DFT results

compound, system, functional, remark, Bader charge of La at the start of migration [e], total magnetic moment in the initial state of migration [μB], minimum La–neighbour separation at the beginning of the migration path [Å], E_strain of the glass (initial state of migration) [eV]
La interstitial in a-Y2Si2O7, "charge state +3, averaged over cells", DFT (r2SCAN), a learned potential made the glass, 2.29, 0.0, 2.34, 5.73